Computed values

Mn solute at the Cu Σ5(310)[001] STGB (fcc), sitting substitutionally on Cu positions, solute excess counted as 2.47 solute atoms per nm²
functional: PBEsol + Landauer transport
remark: the same calculation in r2SCAN missed its lab check on pure metals' clean boundaries; the functionals differ widely on the added resistance; what a magnetic solute adds depends strongly on the functional; may not be converged
solute-induced increase in specific grain boundary resistance: 0.062 fΩ m²
specific resistance (resistance × area): 0.213 fΩ m²
electron reflection coefficient R (mean): 19.7 %
Landauer conductance per unit area: 0.9209 ×10¹⁵ S/m²

the gas-phase dissociative electron attachment e⁻ + MoOF4 → MoF4⁻ + O
functional: PBE0-D3(BJ)//ωB97X-D3(BJ)
remark: not checked against measurements
thermochemical onset at 0 K: 3.31 eV

an isolated pair of neutral Ar and Sc atoms, lowest electronic state found, relative to the separate atoms
functional: scalar-relativistic PBE0
remark: not checked against measurements
interatomic potential energy U(r) at r = 1.8 Å: 4.967 eV
interatomic potential energy U(r) at r = 2 Å: 2.397 eV
interatomic potential energy U(r) at r = 2.2 Å: 1.213 eV
interatomic potential energy U(r) at r = 2.4 Å: 0.678 eV
interatomic potential energy U(r) at r = 2.6 Å: 0.424 eV
interatomic potential energy U(r) at r = 2.8 Å: 0.284 eV

methyl-terminated OSG (SiCOH) with Me/Si = 1.0 (Si<sub>22</sub>C<sub>22</sub>O<sub>33</sub>H<sub>66</sub> cell), reaction Si-O + HF → Si-F + H-O of one molecule with one Si-O bond, unreacted molecule next to one representative bond, d(Si–O) = 1.63 Å, ∠Si–O–Si = 148°, attacked Si bound to 3 O + 1 C, leaving O to 2 Si
functional: r2SCAN+rVV10
remark: the glass is a bond-switching model
Si···O separation of the attacked centre and the leaving atom: 1.63 Å
Si(attacked)–F(molecule) distance: 2.95 Å
separation of the migrating hydrogen from the molecule-derived fluorine: 0.96 Å
r(leaving O···transferred H): 3.19 Å

ZB gallium(III) arsenide, point defect O<sub>i</sub>, defects of charge -2 at 1 × 10²⁰ cm⁻³, no scattering by free electrons or holes
functional: PBEsol (partly with r2SCAN force constants) + T-matrix and Boltzmann transport
remark: the same calculation in r2SCAN missed its lab check on dopants that give free carriers; the defect's scattering is probably a little low
phonon thermal conductivity at room temperature including only the defect's force-constant perturbation and not its mass: 20.7 W/m-K

gas-phase dissociative electron attachment e⁻ + SiF(NHMe) → Si(NHMe)⁻ + F
functional: B2GP-PLYP-D3(BJ)//ωB97X-D3(BJ)
remark: not checked against measurements; a ground state's spin is unsure
thermochemical onset at 0 K: 6.28 eV

gas-phase reaction AlEt3(NHMe2) → AlEt3 + HNMe2
functional: ωB97M-V//PBE0-D3(BJ)
remark: this method missed its lab check
ΔH<sub>diss</sub>(298 K) of the bond: 118.4 kJ/mol
reaction Gibbs free energy at 298 K and 1 bar: 64 kJ/mol
reaction Gibbs free energy at 500 K and 1 bar: 28 kJ/mol
reaction Gibbs free energy at 700 K and 1 bar: -6 kJ/mol

4H-SiC(0001) surface with one OH group bonded to each topmost Si, MoO2Cl2 adsorbed, cell footprint 0.98 nm²
functional: r2SCAN+rVV10
remark: on the hexagonally stacked one of this polytype's two terraces
shortest adsorbate–surface O–H distance (O of the adsorbate, H of the surface): 2.08 Å
q<sub>Bader</sub> of the adsorbed molecule: 0.00 e

methyl-terminated OSG (SiCOH) with Me/Si ≈ 0.33 (Si<sub>30</sub>C<sub>10</sub>O<sub>55</sub>H<sub>30</sub> cell), reaction Si-CH3 + HCl → Si-Cl + CH4 of one molecule with one Si-CH3 bond, site selected as typical, Si–C distance 1.83 Å, first shell of 3 O and 1 C for the attacked Si, 3 H and 1 Si for the leaving C, Si–C–neighbor angles 110°, 110°, 112°
functional: PBE0-D3(BJ) on r2SCAN+rVV10 geometries
remark: not checked against measurements; the glass is a bond-switching model
energy of the pre-reaction complex relative to the gas-phase molecule and the bare glass: -0.07 eV

diamond cubic Si (Fd-3m), Sb on Si's site next to a vacancy of Si, charge 0, spin 1/2, about Cs symmetry, nucleus: Si with 4 Si at 2.36 Å, 3.83 Å from the atom with the most spin
functional: PBEsol on HSE06 geometries
remark: the ground state is unsure; the isotropic part lacks core polarization
isotropic ²⁹Si hyperfine parameter A<sub>iso</sub>: -20.9 MHz
²⁹Si anisotropic HFCC A<sub>aniso</sub> (A∥ = A<sub>iso</sub> + 2A_aniso): -4.38 MHz

bare RuAl (110) substrate, C atom (bonded to H and 2 O, and to Ru of the surface) of intact adsorbed HCOOH, surface coverage 1.00 nm⁻²
functional: r2SCAN+rVV10
remark: at best metastable, as a reacted form is lower
d(C–H): 1.09 Å
shortest C-O bond distance: 1.35 Å
longest C–O bond length: 1.43 Å
distance from adsorbate C to the bonded surface Ru atom: 2.05 Å
height along the surface normal, measured from the adsorbate-free slab's topmost heavy atom: 2.0 Å

hydroxylated monoclinic HfO2(-111), with 2.3 terminal OH and 2.3 bridging OH per nm², after adsorbing 0.8 HCl per nm², reaction HCl(g) → HCl(surface, split or whole), 1.31 nm² cell
functional: rev-vdW-DF2//r2SCAN+rVV10
remark: not checked against measurements
mean reaction energy between zero coverage and this coverage: -1.71 eV

zinc-blende AlAs (F-43m), interstitial Ta
functional: DD-RSH-CAM
remark: a lower state may be missing; a charge may not be stable; this method missed its lab check
minimum stable charge state: -1 e

H2O/2OH defect from one additional water molecule in amorphous In-Ga-Zn-O (cation composition 1:2:1), at a site beside a void where it rests at charge 0 as two hydroxyls, with O bonded to In at 2.12 Å, In at 2.13 Å, and O bonded to Ga at 1.92 Å, Ga at 1.99 Å
functional: HISS
remark: a learned potential made the glass; not checked against measurements, and a related check on crystals missed; one site in one model; includes a lasting rearrangement of the glass
energy of two hydroxyls relative to the intact molecule: -0.67 eV

Ni (Fm-3m), interstitial H, in the lowest form on its migration path
functional: RPBE
remark: this method missed its lab check
relaxation volume ΔV<sub>rel</sub>: 2.2 Å^3

rhombohedral lanthanum aluminum oxide, (V<sub>Al</sub> + V<sub>O</sub>) complex, ground-state structure at each charge state q
functional: r²SCAN
remark: not checked against measurements
transition level ε(-2/-3) measured from the VBM: 3.92 eV

wurtzite aluminum nitride (#186), point defect Hg<sub>Al</sub>, spin magnetic moments of 2 and 1 μB in charge states +1 and 0, respectively
functional: HSE06
transition level ε(+1/0) measured from the VBM: 0.58 eV
transition level ε(+1/0) measured down from the CBM: 5.02 eV

aqueous reaction of water with the GeSn model cluster GeH<sub>3</sub>-SnH<sub>3</sub> that breaks the Ge–Sn bond, pure water, 3 explicit water molecules added, direct reaction, no adduct formed
functional: PBE0-D3(BJ)/SMD//B3LYP-D4
remark: this method missed its lab check
Δ‡G at 25 °C (greatest increase from the reactants or any preceding local minimum): 135.4 kJ/mol
log10 of the Eyring rate constant per bond (s⁻¹) in pure water at 25 °C: -10.9

In-Ga-Zn oxide (amorphous, 2:1:1 metal atomic ratio), In atom (neighbours O at 2.04, 2.07, 2.07 and 2.12 Å; nearest metal Zn at 3.23 Å; 2.21 Å from the defect) at an O vacancy (charge +2; the missing O was bonded to 3 In and 1 Zn; nearest metals In at 2.2 Å, In at 2.6 Å, Zn at 2.7 Å, In at 2.7 Å and In at 3.3 Å)
functional: r²SCAN
remark: not checked against measurements; a learned potential made the glass; includes a lasting rearrangement of the glass; without the cell's charged background, about 0.2 eV higher per unit of positive charge; with the core hole its sign may differ
initial-state In 1s core-level shift (CLS) from the mean In binding energy in the defect-free film: 0.61 eV
initial-state contribution to the In 1s binding energy shift, referenced to the same atom with no defect present: 0.72 eV

C<sub>2</sub>H<sub>4</sub>* on rutile TiO<sub>2</sub>(110) fluorinated with 5.2 on-top and 5.2 bridging F per nm², adsorbed without dissociation, 0.87/nm²
functional: HSE06-D3//r2SCAN+rVV10
remark: not checked against measurements; depends on the slab's thickness; the surface is metastable, as it has a lower form
electronic adsorption energy ΔE<sub>ads</sub>, exothermic negative: -0.29 eV

amorphous In-Ga-Zn oxide (In:Ga:Zn = 4:2:3), Zn atom (bonded to 4 O at 1.89 to 2.11 Å), defect-free, quenched sample 5
functional: HSE06 on r2SCAN geometries
remark: such values missed their lab check; a learned potential made the glass
electric quadrupole interaction constant C_Q(⁶⁷Zn): -22.0 MHz

gaseous Ta(OEt), name: ethoxotantalum
functional: ωB97M-V//ωB97X-D3(BJ)
contribution of tantalum 5d atomic orbitals to the molecular orbital holding the excess electron in the relaxed anion: 86 %
proportion of the added electron's orbital lying outside the occupied shells of the free atoms at the optimized anion geometry: 11 %
RMS radius of the excess-electron orbital in the relaxed anion: 1.7 Å

methylated amorphous SiO<sub>2</sub> with 2.8 Si-CH<sub>3</sub>/nm² and 1.4 OH/nm² (model of SiOCH), reaction O-H* + butanal → O-(butanal·H)*, cell footprint 1.45 nm²
functional: r2SCAN+rVV10
remark: one patch of a glass that a learned potential made; the slab may have a lower form
length of the new H-O bond in the product: 0.96 Å
length of the new C-O bond in the product: 1.43 Å

Σ = 3 (33-2)_1/(-1 -1 14)_2 asymmetrical [1-10] tilt boundary in b.c.c. tungsten
functional: r2SCAN + Landauer transport
remark: this method missed its lab check; may not be converged
specific resistance (resistance × area): 1.44 fΩ m²
⟨R⟩ for electrons impinging from the (33-2) grain: 54.2 %
⟨R⟩ for electrons impinging from the (-1 -1 14) grain: 56.3 %
Landauer conductance per unit area: 0.3849 ×10¹⁵ S/m²